{"compound": "bare Mo(110) versus amorphous Si3N4 with surface densities of 4.3 nm⁻² NH2 and 4.3 nm⁻² NH", "system": "initial uptake of bis(tert-butylimido)bis(dimethylamido)molybdenum after the inhibitor ethanol (100 Pa; a full layer wherever it stays), precursor pressure of 10 Pa", "method": "transition-state theory on r2SCAN+rVV10 (no better than guessing on published processes)", "remark": "this method missed its lab check on sticking probabilities; first steps on ideal surfaces, not a film's selectivity; one patch of a glass that a learned potential made; the limits are for a further step that takes 1 s or no time; the slab has a lower form; this approach missed its lab check on selectivity; uptake on Mo(110) is rough; uptake on Si3N4 is rough", "lower limit of log10 of the uptake-rate ratio Mo(110)/Si3N4 at 150 °C": -32.8, "lower limit of log10 of the uptake-rate ratio Mo(110)/Si3N4 at 250 °C": -26.9, "lower limit of log10 of the uptake-rate ratio Mo(110)/Si3N4 at 350 °C": -23.1, "log10(uptake rate on Mo(110) / uptake rate on Si3N4) at 150 °C, upper limit": -16.4, "log10(uptake rate on Mo(110) / uptake rate on Si3N4) at 250 °C, upper limit": -13.5, "log10(uptake rate on Mo(110) / uptake rate on Si3N4) at 350 °C, upper limit": -11.5}